Within r2SCAN, LaNiAsO (P4/nmm, tetragonal) is found to have a R(450 nm) of 31 %, a R(550 nm) of 31 %, a R(633 nm) of 30 % and a R(650 nm) of 31 %.
LiVO2 (C2/m) was studied in r2SCAN+U, where its per-atom electron population of the occupied V(3d) states equals 3.2, its centroid of the occupied V 3d PDOS (E_VBM = 0) equals -2.65 eV, its per-atom electron population of the occupied O(2p) states equals 5.1 and its centroid of the occupied O 2p PDOS (E_VBM = 0) equals -4.51 eV.
Within r2SCAN+U, Na2FeRhO4 (P2/m) is found to have an electron DOS mass mde of 3.9 m₀, an effective density of states in the conduction band at 300 K of 1.9e+20 per cm³, a ΔE to next CB (same spin) of 0.28 eV, a hole effective mass of 2.4 m₀, a DOS effective mass m*_DOS (holes) of 2.9 m₀ and a Nv at 300 K of 1.2e+20 per cm³.
Mn3Ni3As2P (P-62m, hexagonal) was studied in r2SCAN, where its net magnetic moment μ equals 0.00 Bohr magnetons per atom.